Q: What does MS0 give for the point defect In(Al) in AlY4S3 (Cmmm) (1 of 4 replaced) (remark: doubtful: it includes the strain energy of another functional's geometry)?
A: The substitution energy is -0.10 eV.